First-principles data

the Ge2Si (001) surface in Cmcm (13.1-Å-thick slab passivated with hydrogen) was studied in PET-OMat-S (machine-learned potential), where its surface energy referenced to the bulk and molecular H2 equals 0.160 J/m2.

Within DFT-PBE, the ordered Ge0.2Si0.8 (100) surface in C2/m (11.3-Å-thick slab passivated with hydrogen) is found to have a surface energy referenced to the bulk and molecular H2 of 0.263 J/m2.

Within SevenNet-0 (machine-learned potential), the zincblende Si0.5Ge0.5 (110) surface (7.9-Å-thick slab passivated with hydrogen) is found to have a surface energy referenced to the bulk and molecular H2 of 0.138 J/m2.

the zincblende Sn0.5Ge0.5 (110) surface (8.8-Å-thick slab passivated with hydrogen) was studied in DFT-PBEsol (remark: doubtful: it includes the strain energy of another functional's geometry), where its surface energy referenced to the bulk and molecular H2 equals 0.321 J/m2.